Ba2LaNbO6 (space group C2/m) | DFT (PBE) | shortest distance between two atoms: 2.020 Å
CdCaGeP2 (space group #186), Ag-on-Cd substitution (Ag_Cd), 1 in 6 | DFT (PBEsol) | substitution energy: 0.6 eV
WMo2 (space group Fmmm), (010) surface, 6.7 Å film | DFT (PBEsol) | work function: 4.9 eV
BeCl2 (space group #164), 2D sheet, 2 layers | r2SCAN+D3(BJ) | ionization energy: 8.0 eV